formula  symmetry  case  method  substitutional energy [eV]
tetragonal V-Mo-Fe compound V5MoFe2  I4/mmm  substitutional W on the Mo site, 1 out of 4  HSE06  0.26